Computed values

## amorphous InGaZnO4 with 6.9 OH/nm², reaction OH* + aniline → NHPh* + H2O, 1.16 nm² supercell
r²SCAN+rVV10 results
remark: not checked against measurements; one patch of a glass that a learned potential made; the slab has a lower form
reaction energy before product desorption, relative to the separated reactants: -0.86 eV